- zinc-blende AsGa, fluorine replacing arsenic, defect charge 0, point group C2v: PBEsol at r2SCAN's lattice average F–Ga bond length (2 bonds of the defect F, 64-site supercell, single k-point) 2.045 Å